{"formula": "TiPt2S3Se3", "sg": "Cm", "case": "-2.25% biaxial strain in the (001) plane, other dimensions held", "xc": "rVV10", "elastic strain energy [meV/atom]": 12.09, "mean in-plane stress σ∥ (positive = tensile) [GPa]": -4.259}
{"formula": "Ca3PBr3", "sg": "Pm-3m", "case": "-0.5% strain applied along the [001] axis", "xc": "WC", "elastic strain energy [meV/atom]": 0.203, "σ (uniaxial, tension positive) [GPa]": -0.472}
{"formula": "Sn3S5Se", "sg": "P31m", "case": "(0001)-plane biaxial strain: -1.5%", "xc": "r²SCAN+D3(BJ)", "elastic strain energy [meV/atom]": 5.373, "mean in-plane stress σ∥ (positive = tensile) [GPa]": -2.495}
{"formula": "Be2SeTe", "sg": "I-42d", "case": "+0.75% biaxial strain in the (100) plane", "xc": "GFN1-xTB (tight binding)", "elastic strain energy [meV/atom]": 1.036, "mean in-plane stress σ∥ (positive = tensile) [GPa]": 1.135}
{"formula": "antifluorite Mg2Si", "case": "+2% strain along [111], no Poisson relaxation", "xc": "DFT (PBEsol)", "elastic strain energy [meV/atom]": 2.978, "σ (uniaxial, tension positive) [GPa]": 2.222}
{"formula": "tetragonal RuSrO3", "sg": "I4/mcm", "case": "+2% strain applied along the [001] axis", "xc": "MACE-MPA-0 (machine-learned potential)", "elastic strain energy [meV/atom]": 1.889, "σ (uniaxial, tension positive) [GPa]": 2.341}
{"formula": "Ga4CdP4Se", "sg": "R3m", "case": "applied [1-100]–[11-20] shear of +1.8%", "xc": "r²SCAN+D3(BJ)-ATM", "elastic strain energy [meV/atom]": 1.101, "shear stress σs [GPa]": 0.915}
{"formula": "GaAl2As3", "sg": "I-4m2", "case": "+2.4% biaxial strain in the (110) plane", "xc": "GFN1-xTB (tight binding)", "elastic strain energy [meV/atom]": 6.043, "mean in-plane stress σ∥ (positive = tensile) [GPa]": 1.724}
{"formula": "Ni7Mn", "sg": "Fm-3m", "case": "(001)-plane biaxial strain: -2.25%", "xc": "MACE-MPA-0 (machine-learned potential)", "elastic strain energy [meV/atom]": 10.38, "mean in-plane stress σ∥ (positive = tensile) [GPa]": -7.032}
{"formula": "SnLi2Na2O4", "sg": "C2/m", "case": "-1.5% strain applied along the [100] axis", "xc": "DFT (r2SCAN)", "elastic strain energy [meV/atom]": 0.939, "σ (uniaxial, tension positive) [GPa]": -1.674}
{"formula": "SnGeO2", "sg": "P4/nmm", "case": "+2% strain along [100], no Poisson relaxation", "xc": "r²SCAN+rVV10", "elastic strain energy [meV/atom]": 2.263, "σ (uniaxial, tension positive) [GPa]": 2.323}
{"formula": "Mn3CrMo2", "sg": "R-3m", "case": "(0001)-plane biaxial strain: +0.5%", "xc": "MACE-MPA-0 (machine-learned potential)", "elastic strain energy [meV/atom]": 0.672, "mean in-plane stress σ∥ (positive = tensile) [GPa]": 1.667}
{"formula": "Al2Ga2ScN5", "sg": "R3m", "case": "+1% equibiaxial strain in (0001), other strain components zero", "xc": "PET-OMat-S (machine-learned potential)", "elastic strain energy [meV/atom]": 2.940, "mean in-plane stress σ∥ (positive = tensile) [GPa]": 3.912}
{"formula": "Ag2Al2Se3Te", "sg": "C2", "case": "-3% biaxial strain in the (001) plane, other dimensions held", "xc": "DFT (PBEsol)", "elastic strain energy [meV/atom]": 18.42, "mean in-plane stress σ∥ (positive = tensile) [GPa]": -3.884}
{"formula": "AlGaN2", "sg": "P3m1", "case": "+2.4% equibiaxial strain in (10-10), other strain components zero", "xc": "DFT (r2SCAN)", "elastic strain energy [meV/atom]": 18.25, "mean in-plane stress σ∥ (positive = tensile) [GPa]": 10.79}
{"formula": "TiSe2", "sg": "Pbcn", "case": "(001)-plane biaxial strain: -2.4%", "xc": "PET-OMAD-S (machine-learned potential)", "elastic strain energy [meV/atom]": 9.905, "mean in-plane stress σ∥ (positive = tensile) [GPa]": -3.238}